According to DFT (r2SCAN), BaSnF6 (R-3) has a ΔH_f of -3.37 eV atom⁻¹.

At the hybrid DFT (HSE06) level, ZnSrAs₂O₇ (P2₁/c, monoclinic) shows a calculated band gap E_g of 5.17 eV.

At the DFT (r2SCAN) level, α-tantalum hemicarbide shows a total magnetic moment per atom of 0.00 μ_B/atom.

According to G₀W₀@r²SCAN (with r²SCAN's spin-orbit coupling added), Ca3In2O6 (Pmc21) has a calculated G0W0+SOC direct band gap of 4.39 eV and a calculated difference between the direct and fundamental band gaps (G0W0+SOC) of 0.02 eV.

According to DFT (r2SCAN), the (101̄) facet of Gd₂K₂Sb₂Se₉ (C2/m, monoclinic) has a r²SCAN adsorption energy E_ads of molecularly adsorbed H₂ of -0.07 eV.

According to DD-RSH-CAM with spin-orbit coupling, Al₂Ag₂Te₃S (C2, monoclinic) has a calculated band gap E_g of 2.40 eV.

At the DFT (r2SCAN) level, the (001) facet of rubidium manganate (Pnma, orthorhombic) shows a r²SCAN adsorption energy E_ads of molecularly adsorbed H₂ of -0.06 eV.

According to DFT (r2SCAN), the (10-1) surface of Mg8Hg4Zn4SeS15 (Cm) has a surface formation energy of 0.52 J m⁻².

At the r²SCAN+rVV10 level, BiNi₂Te (P6̄m2, hexagonal) (rich: Bi) shows a surface energy of the most stable facet and termination in the Bi-rich limit of 0.31 J m⁻² and a Φ (lowest-energy face, lowest-energy termination, Bi-rich limit) of 4.87 eV.

According to DFT (r2SCAN), wolframite-type scandium tantalate has an electron polaron level depth (E_CBM − ε_pol) of 1.19 eV, an electron self-trapping energy of 0.41 eV and a small electron polaron binding energy on a metal or metalloid site of 0.41 eV.

According to DFT (r2SCAN), interstitial C in Pt3Cu (Cmmm) has an interstitial carbon binding energy of -1.95 eV, a ΔV on adding one C atom of 9.7 Å3 and a change in total magnetization of the cell upon insertion of one C atom of 0.00 Bohr magnetons.

According to DFT (r2SCAN), the (101̄1) facet of In₂Sc₂S (R3̄m, rhombohedral) has a work function φ of 3.28 eV.